Simulation summary

We ran r2SCAN+U on Co3OCl4 (space group I212121) and found that its calculated min. direct gap is 3.22 eV.

We ran DFT-r2SCAN on barium nickel germanide (BaNi₂Ge) (space group Pmmn) and found that its heat of formation is -0.39 eV atom⁻¹.

When potassium lithium zinc oxide (KLiZnO₂) (space group I-4m2) is calculated with DFT-HSE06, the net magnetic moment μ is 0.00 μ_B/atom.

When Li5Zn2Al (space group R-3m) is calculated with DFT-PBE, the cell volume per atom is 15.7 Å^3/atom.

When Ca₄SeS₃ (space group P2/c) is calculated with r2SCAN+rVV10, the net magnetic moment μ is 0.00 μ_B/atom.

We ran r2SCAN+U on barium lanthanum iron oxide (BaLaFe₂O₆) (space group P4/mmm) and found that its mass per unit volume is 6.59 g/cm^3, its ΔE vs. competing phases is 1 meV atom⁻¹ and its DOS at the Fermi level is 0.10 per eV per atom.

We ran DFT-PBE on tantalum osmium boride (Ta₂OsB₂) (space group Cmmm) and found that its cell volume per atom is 12.0 Å^3/atom.

We ran r2SCAN+rVV10 on LiYTe2 (space group R-3m) and found that its cell volume per atom is 28.5 Å^3/atom.